| compound | symmetry | method | remark | mixing enthalpy with respect to P1 KHTe and P1 KHS [meV atom⁻¹] |
|---|---|---|---|---|
| K₂H₂TeS | No. 8 | LDA | doubtful: it includes the strain energy of another functional's geometry | 7.141 |